Simulation summary

With DFT-PBEsol, we obtain for a rutile (001) TiO2/GeO2 SL (1 and 3 cation planes in turn, stress-free, space group Cmmm) (remark: not checked against measurements) a lowest zone-center optical phonon (12-atom cell, no LO-TO splitting) of 114 cm-1 and a highest zone-center optical phonon (12-atom cell, no LO-TO splitting) of 809 cm-1. Calculations on trichloro(cyclopentadienyl)hafnium adsorbed on a full inhibitor layer of acetylacetone (enol) (bound by Hacac + NH2* → C5H7O2* + NH3; 3.4 per nm²) on amorphous Si3N4 with 4.3×10¹⁴ cm⁻² NH2 and 4.3×10¹⁴ cm⁻² NH (simulation cell cross-section 1.16 nm²) with transition-state theory on r2SCAN+rVV10 (remark: not checked against measurements; one patch of a glass that a learned potential made; the slab has a lower form; with estimated vibrations) yield a Arrhenius activation energy of molecular desorption (250 °C) of 1.13 eV, a log10 of the prefactor of molecular desorption in s⁻¹ (250 °C) of 20.7, a log10 of the rate constant of molecular desorption in s⁻¹ (150 °C) of 7.2, a log10 of the rate constant of molecular desorption in s⁻¹ (250 °C) of 9.8 and a log10 of the rate constant of molecular desorption in s⁻¹ (350 °C) of 11.5. Calculations on an inhibitor layer of pyridine (bound by pyridine → C5H4N* + ½ H2) on bare Cu(111) (1.48 nm² cell) with rev-vdW-DF2//r2SCAN+rVV10 (remark: r2SCAN+rVV10 missed its lab check on layers' densities and losses; the full layer is unfavourable at 200 °C and 100 Pa) yield a saturation coverage (until sites run out or further molecules gain over 0.5 eV less than the first) of 4.7 molecules per nm². With r2SCAN on HSE06 geometries, we obtain for Mg on In's site next to a vacancy of In in bixbyite In2O3 in Ia-3 (charge -1, spin 1/2, on the In site with 6 O at a mean 2.18 Å and the In site with 6 O at a mean 2.19 Å, about C1 symmetry, nucleus: In with 6 O at 2.11 to 2.47 Å, 2.47 Å from the atom with the most spin) a quadrupole coupling eQVzz/h of ¹¹⁵In of 274 MHz and a net spin on the atom (in its Voronoi cell) of -0.002 electrons. With scalar-relativistic MP2, we obtain for an isolated B⁰–Ti⁰ atom pair (lowest electronic state found, classical scattering, repulsive part of the potential, vs. center-of-mass energy) (remark: not checked against measurements; less sure, as one determinant describes the pair poorly) a momentum-transfer cross section (at 100 eV) of 1.84 Å², a momentum-transfer cross section (at 300 eV) of 1.02 Å², a momentum-transfer cross section (at 1000 eV) of 0.419 Å² and a momentum-transfer cross section (at 3000 eV) of 0.163 Å². Calculations on the 9 O atoms (those within 4 Å of the defect) at an O vacancy holding one H (charge +1; as H on metal; the missing O was bonded to 2 Ga and 1 Zn; nearest metals Ga at 1.7 Å, Ga at 1.8 Å, Zn at 3.4 Å, Ga at 3.9 Å and In at 3.9 Å) in amorphous InGaZnO4 of low density (5.24 g/cm³) with DFT-r2SCAN (remark: not checked against measurements; a learned potential made the glass; without the cell's charged background, about 0.2 eV higher per unit of positive charge) yield a mean initial-state O 1s binding-energy shift (relative to the same atoms without the defect) of 0.13 eV. Calculations on the loss of OH from GeCl3(OH) to give GeCl3 in the gas phase with ωB97M-V//ωB97X-D3(BJ) (remark: not checked against measurements) yield a bond dissociation energy at 0 K of 4.11 eV. Calculations on the surface reaction between MoO2F2* and AlH2* giving AlH2F* and MoO2F* on molybdenum (110) with harmonic transition-state theory on RPBE//rev-vdW-DF2 (remark: a lower path, on which other bonds change too, may exist) yield a log10 of the forward rate constant in s⁻¹ (200 °C, per site at unit coverages) of 5.0, a log10 of the forward rate constant in s⁻¹ (300 °C, per site at unit coverages) of 6.3, a log10 of the forward rate constant in s⁻¹ (400 °C, per site at unit coverages) of 7.2 and a log10 of the backward rate constant in s⁻¹ (300 °C, per site at unit coverages) of -3.9. Calculations on the Te(O) defect in monoclinic HfO2 in P2_1/c (4-fold Hf-coordinated O site, mean distance 2.20 Å, total magnetic moment 1 μB for q = +3 and 0 μB for q = +2, metastable configuration for q = +2) with HISS (remark: it has rearranged away from the named sites; one charge is never the lowest (negative U); such values missed their lab check) yield a relaxation energy (charge +3, from the geometry of charge +2) of 1.27 eV, a Huang Rhys factor (charge +3, from the geometry of charge +2) of 39, an effective phonon energy (charge +3, along the +3/+2 configuration coordinate) of 28 meV, a relaxation energy (charge +2, from the geometry of charge +3) of 1.46 eV, a Huang Rhys factor (charge +2, from the geometry of charge +3) of 46 and an effective phonon energy (charge +2, along the +3/+2 configuration coordinate) of 27 meV. Calculations on the Ta(Al) defect in zinc-blende AlAs in F-43m with DFT-r2SCAN yield a distance from the Ta atom to its nearest neighbour, As (charge +2) of 2.49 Å, a displacement of the Ta atom from the lattice site (charge +2) of 0.06 Å, a distance from the Ta atom to its nearest neighbour, As (charge +1) of 2.52 Å, a displacement of the Ta atom from the lattice site (charge +1) of 0.06 Å, a distance from the Ta atom to its nearest neighbour, As (charge 0) of 2.53 Å and a displacement of the Ta atom from the lattice site (charge 0) of 0.03 Å. Calculations on Zn-doped zincblende Al0.75Sc0.25N (18.8% cation substitution) with charge-compensating vacancies on 6.25% of the N sites (stress-free, Al27Sc12Zn9N45 SQS supercell, one configuration) with HSE06 on r2SCAN+rVV10 geometries (remark: not checked against measurements) yield an energy relative to the wurtzite phase of 106.9 meV per formula unit. With r2SCAN+rVV10, we obtain for single Mg atom on freestanding GaS monolayer with one S vacancy in the top S layer (at the transition state for crossing the sheet) a deformation energy of the sheet of 4.19 eV. Calculations on polar orthorhombic (Pca2_1) ZrO2, Gd on 6.25% of cation sites, Ga on 6.25% of cation sites, compensating O vacancies on 3.12% of O sites (stress-free, Zr28Gd2Ga2O62 SQS supercell, one configuration) with DFT-PBEsol (remark: not checked against measurements) yield a mean optical permittivity of 5.33. Calculations on MgGa2 in P63/mmc (r2SCAN structure) with LAK + Boltzmann transport with a constant mean free path (remark: the same calculation in r2SCAN missed its lab check) yield an apparent carrier density from the size of the mean Hall coefficient at 295 K of 1.41 ×10²² cm⁻³ and a Hall mobility at 295 K per nm of mean free path of 2.53 cm²/(V s). Calculations on a freestanding (0001)-oriented α-Ga2O3 (corundum structure, R-3c) film 6 cation layers thick (H2O adsorbed on both surfaces at 1 per 22 Å² each, indexed to lattice parameters 5.0, 5.0 and 13.4 Å) with r2SCAN on r2SCAN+rVV10 geometries (remark: not checked against measurements; sensitive to the arrangement of H) yield a magnitude of the difference between its faces' vacuum levels of 0.01 eV. Calculations on the aqueous oxidation of the Si-C bond of SiF3-CH3 (a cluster model of a low-k organosilicate) by H2O2 with F⁻ (3 extra explicit H2O, preassociated etchant at 1 mol/L, multistep oxidation) with ωB97M-V/C-PCM//B3LYP-D4 (remark: this method missed its lab check; probably too high, as this functional overestimates saddles with a long O-O bond) yield a Gibbs energy barrier at 25 °C (largest rise from the reactants or any minimum reached first, even off the path) of 139.7 kJ/mol and a log10 of the Eyring rate per bond in s⁻¹ (25 °C, 1 mol/L of preassociated etchant) of -11.7. Calculations on the gas-phase abstraction Ni(EtCp)2 + H → Ni(cyclo[C(CH2CH2)CHCHCHCH])(EtCp) + H2 with r2SCAN-D4//ωB97X-D3(BJ) (remark: the same calculation in ωB97M-V missed its lab check on activation energies; spin-contaminated; part of the path wasn't followed, so the barrier may be higher) yield an activation enthalpy at 298 K (from separated reactants, doublet path) of 10.3 kJ/mol. Calculations on a short-circuited Mo(110)/Hf0.5Zr0.5O2(001)/Mo(110) capacitor with a polar Pca2_1 film (8 cation planes thick, ordered alloy, bcc Mo strained to fit the film, abrupt single-domain model, polarization counted from cubic fluorite, with 1/6 O removed for each outermost cation at its top interface, at the bottom electrode) with TASK on r2SCAN+rVV10 geometries (remark: the same calculation in r2SCAN+rVV10 missed its lab check; includes any change in the interface's bonding) yield a change in the electron barrier on polarization switching (pointing away from the electrode minus toward it) of 0.23 eV. With detailed balance with unit sticking on rev-vdW-DF2, we obtain for Al(CH3)Cl2 adsorbed on the Rh (211) facet (remark: this method missed its lab check on binding energies; some starts fell apart, so it may be short-lived) a log10 of the desorption rate constant in s⁻¹ (200 °C) of -11.3, a log10 of the desorption rate constant in s⁻¹ (300 °C) of -6.3 and a log10 of the desorption rate constant in s⁻¹ (400 °C) of -2.8. With B3LYP-D4/C-PCM, we obtain for Ge(GeH3)2(OH)-GeH3(aq) (reactant state, dash marks the bond to be attacked) a Ge-Ge distance (bond to the leaving group) of 2.448 Å. With rev-vdW-DF2, we obtain for single Sn atom on freestanding 1H-TaS2 monolayer with an S divacancy formed by removing the top and bottom S atoms of one column (remark: the same calculation in r2SCAN+rVV10 missed its lab check) a binding energy (at its deepest site, against the free atom, positive if bound) of 3.93 eV, an energy relative to the free atom (at the transition state for passing through) of -1.77 eV, an energy relative to bulk Sn (at its deepest site) of -0.63 eV, an energy relative to bulk Sn (at the transition state for passing through) of 1.52 eV, an energy relative to an adatom on the pristine sheet (at its deepest site) of -0.04 eV and an energy relative to an adatom on the pristine sheet (at the transition state for passing through) of 2.11 eV. With DFT-r2SCAN, we obtain for S segregant at the N-terminated Ir(111)/TiN(111) coincidence interface (one solute per 1.02 nm² of interface, lattice-matched at 16:13 surface cells with a 13.9° twist, mismatch strain of 0.8% and 0.8% taken up by TiN) (remark: not checked against measurements; an idealized interface, with no sites tried inside the TiN) a free-surface segregation energy from a substitutional site in bulk Ir (negative if bound) (solute on the TiN fracture surface) of -1.97 eV. With r2SCAN+rVV10, we obtain for the reaction O-H* + Ru(acac)2(CO)2 → O-Ru(acac)(CO)2* + Hacac (Ru(acac)2(CO)2 = bis(acetylacetonato)dicarbonylruthenium) on amorphous WO3 with 4.1 OH per nm² (a model of tungsten's native oxide) (1.46 nm² cell) (remark: one patch of a glass that a learned potential made; the saddle covers only part of the step) a Bader charge of the reacting H atom at the transition state of 0.66 e and a Bader charge of the reacting Ru atom at the transition state of 1.39 e. Calculations on an isolated He⁰–Cs⁰ atom pair (lowest electronic state found, relative to the separated-atom limit) with scalar-relativistic MP2 (remark: not checked against measurements) yield an interaction energy (1.5 Å apart) of 7.053 eV, an interaction energy (1.6 Å apart) of 5.154 eV, an interaction energy (1.8 Å apart) of 2.714 eV, an interaction energy (2 Å apart) of 1.419 eV, an interaction energy (2.2 Å apart) of 0.754 eV and an interaction energy (2.4 Å apart) of 0.420 eV.